Q: What does r2SCAN give for AgBa₂F₂LiTe₂ (P4̄m2) (shear strain of +2.25% between the [001] and [100] directions)?
A: The average distance from each atom to its closest neighbor is 2.743 Å, the shortest Te–neighbor distance in the first coordination shell is 2.815 Å and the maximum first-shell Te–neighbour separation r_max is 2.877 Å.

Q: What does sX-LDA give for CdHgTe₄Zn₂ (I4̄)?
A: The calculated E_gap is 1.13 eV.

Q: What does HSE12 give for K4Ta3NbO12 (Im-3m)?
A: The calculated smallest direct gap is 3.783 eV.

Q: What does HSE06 give for scheelite-type zirconium(IV) silicate (under biaxial strain of +1.5% in the (110) plane) (remark: doubtful)?
A: The me* is 3.87 mₑ.

Task: estimate the SCAN+rVV10 result for TaW3S7Te (P3m1).
Answer: volume 19.2 Å³ per atom

Q: What does MACE-MPA-0 (machine-learned potential) give for Au5Al (Pmmn)?
A: The volume is 17.6 Å³ per atom.

Task: estimate the PET-MAD-S 1.6 (machine-learned potential) result for B₆Nb₄V (Cmmm) (remark: without LO-TO splitting).
Answer: highest Γ-point phonon frequency 884 cm⁻¹

Q: What does HSE06 give for La₃LuMg₄ (P4/mmm)?
A: The volume is 30.2 Å³ per atom.

Task: estimate the PBEsol result for CoMn₂O₆V (R3) (remark: doubtful).
Answer: E_f -1.71 eV per atom

Q: What does SevenNet-0 (machine-learned potential) give for Cd7ZnS6Se2 (P3m1)?
A: The elastic stiffness c44 is 9.01 GPa, the Voigt-Reuss-Hill Poisson ratio ν_VRH is 0.387, the polycrystalline longitudinal elastic wave velocity vl is 3.745 km s⁻¹, the transverse acoustic velocity vT in polycrystalline form is 1.610 km s⁻¹ and the Debye characteristic temperature from elastic data is 181.9 K.

Q: What does PET-OMat-S (machine-learned potential) give for Ir₂W (C2/m)?
A: The volume is 15.0 Å³ per atom.

Task: estimate the PBEsol+DMFT result for Ge₂Mn (I4/mcm).
Answer: largest long-lived d-shell local moment in the paramagnetic state 1.154 μ_B, largest instantaneous d-shell magnetic moment 2.194 μ_B and mass enhancement m*/m 2.425

Task: estimate the MACE-MPA-0 (machine-learned potential) result for CoGeMnRh (F4̄3m).
Answer: polycrystalline longitudinal elastic wave velocity vl 5.480 km s⁻¹, transverse acoustic velocity vT in polycrystalline form 2.408 km s⁻¹ and Debye characteristic temperature from elastic data 343.3 K

Q: What does MACE-MPA-0 (machine-learned potential) give for ZrPd5Ag2 (I4/mmm)?
A: The volume is 16.6 Å³ per atom.

Q: What does PBEsol give for Sn4Si3 (R3m) (+1% biaxial strain in the (0001) plane)?
A: The volume is 28.4 Å³ per atom.

Task: estimate the HISS result for FePt2Zn (Pmmm) (spins parallel).
Answer: DOS near EF (about ±0.4 eV) 0.208 states/eV per atom, spin polarization near the Fermi level -8.23 % and maximum local spin moment 3.465 μ_B

Q: What does PBEsol give for GeInP (R3m) (remark: without LO-TO splitting)?
A: The highest Γ-point phonon frequency is 306 cm⁻¹.

Q: What does HSE06 give for CdGaSbTe (R3m)?
A: The calculated smallest direct gap is 0.597 eV.

Task: estimate the HSE06 result for CoFe₃Mn₂ (C2/m) (under biaxial strain of -0.8% in the (001) plane) (remark: doubtful: the run may have ended in a false, metastable or unconverged electronic or spin state).
Answer: total magnetic moment per atom 1.85 Bohr magnetons per atom

Q: What does SCAN give for AgAlCuTa (F4̄3m) (remark: doubtful: it includes the strain energy of another functional's geometry)?
A: The E_f is 0.18 eV per atom.

Task: estimate the PBEsol result for As₅La₆P (C2/m) (shear strain of +3% between the [001] and [010] directions).
Answer: DOS near EF (about ±0.4 eV) 0.180 states/eV per atom, total energy per atom referenced to zero strain 3.517 meV atom⁻¹ and shear stress 1.325 GPa

Q: What does LDA give for O₄S (C2/c)?
A: The total magnetic moment per atom is 0.40 Bohr magnetons per atom.

Task: estimate the PBEsol result for Co₄EuSb₃ (P4/mmm).
Answer: lowest optical phonon frequency at Γ (imaginary shown as negative) 67.01 cm⁻¹

Task: estimate the PBEsol result for Hg₂Mg₄S₂SeTe₃ (Cm).
Answer: calculated smallest direct gap 0.262 eV

Q: What does HSE06 give for Ir5Co7 (P3m1) (remark: not the ground state)?
A: The calculated E_gap is 0.00 eV.

Q: What does r2SCAN+rVV10 give for CdI₃ (C2) (under biaxial strain of +2.4% in the (100) plane, other dimensions fixed)?
A: The strong optical absorption onset E_onset at 10 μm⁻¹ is 2.537 eV, the reflectivity at 589 nm is 19.66 %, the refractive index at a wavelength of 589 nm is 2.593, the imaginary refractive index (589 nm) is 0.002, the refractive index at a wavelength of 193 nm is 2.044 and the imaginary refractive index (193 nm) is 0.870.

Q: What does PBEsol give for HfSe₈Ti₃ (C2/m)?
A: The E_f is -1.05 eV per atom.

Task: estimate the SOGGA result for RhTeV (F4̄3m).
Answer: volume 18.4 Å³ per atom

Q: What does r2SCAN give for AgAuC₄P₄ (P2/c) (remark: doubtful: it includes the strain energy of another functional's geometry)?
A: The E_f is 1.25 eV per atom.

Q: What does HSE06 give for AlGaN₄Sb₂ (I4̄)?
A: The calculated E_gap is 0.00 eV.

Task: estimate the r2SCAN result for CaO₆Pb₂Ti (P4mm) (under biaxial strain of +1.5% in the (001) plane) (remark: doubtful).
Answer: harmonic average of the effective mass of holes over crystal directions 0.821 mₑ

Task: estimate the SevenNet-0+D3(BJ) (machine-learned potential) result for Bi8Te3 (R-3m).
Answer: volume 34.0 Å³ per atom